double perovskite MoMnBa2O6(100) surface, O-terminated, with 2 Ba beneath, from the bulk band edges
functional: r2SCAN+U
valence band maximum below the vacuum level: 3.12 eV

YSi3N5 (P212121), vanadium-for-Y substitution
functional: r2SCAN with HSE06 band edges
remark: further charges may be stable
photoluminescence linewidth at room temperature for recombination of a valence-band hole with the defect in charge state -1: 0.57 eV

ordered CdSe0.25S0.75 (Pmn21), N-for-S substitution (NS), 2a site (0, 0.83, 0.11), most favorable growth conditions for the defect
functional: r2SCAN+rVV10 with HSE06 band edges
defect formation energy at mid-gap: 2.96 eV

cubic Laves phase Pd2Ca(111) surface, Pd-terminated, with Ca beneath
functional: r2SCAN meta-GGA
E_vac − EF: 3.20 eV

alpha-W2La2O9, N-for-O substitution (NO), Wyckoff site 2i, x = 0.49, y = 0.15, z = 0.72
functional: r2SCAN with HSE06 band edges
remark: further charges may be stable
ZPL (e⁻ capture at q = 0): 2.66 eV
relaxation energy E_rel (electron capture, initial charge 0): 1.30 eV
mean phonon energy ħω for electron capture at q = 0: 55 meV
lower bound on the Huang–Rhys factor S for electron capture in charge state 0: 23.6
classical energy barrier to non-radiative electron capture by the defect in charge state 0: 0.35 eV
emission peak energy for radiative electron capture in charge state 0: 1.36 eV

WTaS4 (Cmm2)
functional: r2SCAN+rVV10
calculated band gap of the monolayer: 0.00 eV

RhS4 (P21/c)
functional: r2SCAN+rVV10
formation energy from the elements: -0.30 eV per atom

Fe2.25Ti0.75AlC (Pm-3m), configurationally random alloy
functional: r2SCAN meta-GGA
atomic volume: 12.0 Å³/atom

Ba2Ca(BO3)2 (C2/m), Be on B's site
functional: HSE06 hybrid DFT
remark: further charges may be stable
(+1/0) donor level above the valence band: 0.56 eV
(+1/0) donor level below the conduction band: 5.34 eV
(0/−1) acceptor level above the valence band: 1.03 eV
(0/−1) acceptor level below the conduction band: 4.87 eV

CuLa3GeS7 (P63), La on the Ge site (LaGe)
functional: r2SCAN with HSE06 band edges
(+1/−1) transition level above the valence band: 0.58 eV
(+1/−1) transition level below the conduction band: 2.13 eV

pyrochlore lutetium stannate, Sn on the Lu site (SnLu)
functional: r2SCAN with HSE06 band edges
ZPL (h⁺ capture at q = -1): 2.82 eV
relaxation energy for hole capture in charge state -1: 1.07 eV
mean phonon energy Eph for capture of a hole by the -1 charge state: 51 meV
lower-bound Huang-Rhys factor for capture of a hole by the defect with charge -1: 20.8
classical barrier for nonradiative hole capture in charge state -1: 0.71 eV
PL band maximum ħω_max for radiative capture of a VBM hole in charge state -1: 1.75 eV

GdFe0.75Ti0.25O3 (Pnma), configurationally random alloy
functional: r2SCAN+U
mixing energy: -27.3 meV atom⁻¹
Ω (regular solution model): -0.729 eV per shared site
density: 7.37 g/cm^3
relative volume of mixing ΔV_mix/V_Vegard: 0.4 %

sapphire (alumina), Ge-for-Al substitution complexed with a Ti-for-Al substitution (GeAl–TiAl)
functional: HSE06 hybrid DFT
remark: some electrons of Ge_Al–Ti_Al(-3) may be the host's own
(−2/−3) triple acceptor level above the valence band: 7.85 eV
(−2/−3) triple acceptor level below the conduction band: 0.26 eV
(−3/−4) transition level above the valence band: 7.89 eV
(−3/−4) transition level below the conduction band: 0.21 eV

Ca4Ti3O10 (Pbca), (010) surface, ending in 3 O over 2 Ca
functional: r2SCAN meta-GGA
occupied surface-state energy relative to the VBM: 0.21 eV
mean of the two principal surface stresses (tension positive): 0.5 N/m

Rb2SbBr6 (Fm-3m), (331) surface, ending in 2 Br (out of RbBr3) over RbBr (out of RbBr3) and Sb
functional: r2SCAN+rVV10
mean of the two principal surface stresses (tension positive): 0.0 N/m

plutonium monosilicide (PuSi) (Pnma), (100) surface plane, Pu-terminated, with Si beneath
functional: r2SCAN meta-GGA
outward relaxation of surface Pu atoms relative to the slab center: -0.16 Å

InGa3O6 (P-1), Dy on In's site, in the growth that favours it most
functional: r2SCAN with HSE06 band edges
defect formation energy at mid-gap: 0.85 eV

IGZO (InGaZnO4) (P2/m), missing In atom (VIn), ordered arrangement of the alloy atoms
functional: HSE06 hybrid DFT
total magnetization for charge state q = -2: 1 Bohr magnetons
total magnetization for charge state q = -3: 0 Bohr magnetons

zinc-blende ZnS, diffusion of interstitial Al, q = +1
functional: RPA+ on HSE06's orbitals
remark: this method missed its lab check
migration energy for three-dimensional diffusion: 0.89 eV

cesium-I(100) surface, Cs-terminated, with Cs beneath
functional: r2SCAN meta-GGA
E_surf: 0.08 J/m^2

Ag2CdGeS4 (Pmn21), Ag on Cd's site, in the growth that favours it most
functional: r2SCAN with HSE06 band edges
formation energy in the 0 charge state with the Fermi level at the valence band maximum: 0.73 eV
formation energy in the -1 charge state with the Fermi level at the valence band maximum: 0.84 eV

Ag2GeSeS2(110) surface (Cmc21), GeSeS-terminated, with Ag beneath
functional: r2SCAN meta-GGA
mean of the two principal surface stresses (tension positive): 0.2 N/m

Al4Nb2Y(101) surface (I4/mmm), terminated by a half-occupied layer of Y, with Nb beneath
functional: r2SCAN meta-GGA
E_vac − EF: 3.23 eV

Co3V(111) surface (Pm-3m), Co3V-terminated, with Co3V beneath
functional: r2SCAN meta-GGA
E_vac − EF: 4.97 eV

dibarium trisilicate (Ba2Si3O8) (P21), (102) surface plane, terminated by 2 Ba, with 2 O and 2 O beneath
functional: r2SCAN meta-GGA
occupied surface-state energy relative to the VBM: 0.45 eV
mean of the two principal surface stresses (tension positive): -0.2 N/m

AgCu3O2 (R-3m), Cl on O's site
functional: r2SCAN with HSE06 band edges
remark: further charges may be stable
ZPL (h⁺ capture at q = 0): 1.07 eV
relaxation energy for hole capture in charge state 0: 0.10 eV
mean phonon energy Eph for capture of a hole by the 0 charge state: 29 meV
classical barrier for nonradiative hole capture in charge state 0: 2.27 eV
PL band maximum ħω_max for radiative capture of a VBM hole in charge state 0: 0.97 eV
photoluminescence linewidth at room temperature for recombination of a valence-band hole with the defect in charge state 0: 0.18 eV

half-Heusler PtTiGe(100) surface (F-43m), terminated by a half-occupied layer of Pt, with TiGe beneath, from the bulk band edges
functional: HSE06 hybrid DFT
valence band maximum below the vacuum level: 4.96 eV

olivine-type Mg2SiS4 (Pnma), missing S atom (VS), crystallographic site 8d, x/a = 0.17, y/b = 0.52, z/c = 0.25
functional: DD-RSH-CAM
remark: further charges may be stable
(+2/+1) double donor level above the valence band: 1.90 eV
(+2/+1) double donor level below the conduction band: 2.89 eV
(+1/0) donor level above the valence band: 2.18 eV
(+1/0) donor level below the conduction band: 2.61 eV
(0/−2) transition level above the valence band: 4.56 eV
(0/−2) transition level below the conduction band: 0.23 eV

orthorhombic SiS2 (Ibam), Al on Si's site
functional: DD-RSH-CAM
(0/−1) acceptor level above the valence band: 1.16 eV
(0/−1) acceptor level below the conduction band: 3.75 eV

AgCu2PSe4 (I-42m), interstitial H, in the growth that favours it most
functional: r2SCAN with HSE06 band edges
formation energy in the +1 charge state with the Fermi level at the valence band maximum: 1.07 eV
formation energy in the 0 charge state with the Fermi level at the valence band maximum: 2.06 eV
formation energy in the -1 charge state with the Fermi level at the valence band maximum: 2.34 eV

CaAu3Al7 (R-3c), (10-11) surface, ending in Al over AuAl
functional: r2SCAN meta-GGA
E_vac − EF: 4.02 eV

AlYTeO6 (P-31c), missing Al atom (VAl)
functional: HSE06 hybrid DFT
(−1/−3) transition level above the valence band: 2.30 eV
(−1/−3) transition level below the conduction band: 3.34 eV